First-principles data

A V$_{O}$-Sc$_{Hf}$ pair in baddeleyite-type HfO$_2$ (in its lowest form at each charge) was studied in DD-r²SCAN (remark: its two charges lie on unlike sites or axes; not checked against measurements), where its (+/0) thermodynamic transition level above the valence band edge equals 4.44 eV, its pressure coefficient of the energy separation from the VBM up to the (+1/0) level equals 0 meV/GPa and its rate of change with pressure of E$_C$ − E$_T$ for the (+1/0) level equals 8 meV/GPa.